Calculated properties

BaCrO4 (barium chromate) (Pnma, #62), on the r2SCAN structure
functional: G0W0@r2SCAN
calculated smallest direct band-gap energy E_g,dir: 5.10 eV
experimental value: band gap 2.6 eV

C44H28LiN4 (P-1)
functional: HSE
calculated smallest direct band-gap energy E_g,dir: 0.84 eV

KCu4AsS4 (P21), on the r2SCAN structure
functional: G0W0@HSE06
calculated smallest direct band-gap energy E_g,dir: 2.66 eV

Ag2S2SnTe (Imm2, #44)
functional: GW (G0W0@r2SCAN)
calculated smallest direct band-gap energy E_g,dir: 1.06 eV
calculated band gap in the presence of spin-orbit coupling: 1.07 eV
calculated spin-orbit-corrected direct band-gap energy: 1.07 eV